Calculated properties

With HSE06@PBE, we obtain for MoSeTe (space group P63mc) (at 2 GPa) a calculated E$_{g}$ (direct) of 1.821 eV.
Calculations on Ir4Pd4GeSi7 (space group Pm) (+4.5% shear strain between [010] and [001]) with r2SCAN yield a density of states within about 0.4 eV of the Fermi energy of 0.214 states/eV per atom, an E$_{strained}$ − E$_{unstrained}$ of 7.674 meV per atom and a shear stress σ$_{s}$ of 3.683 GPa.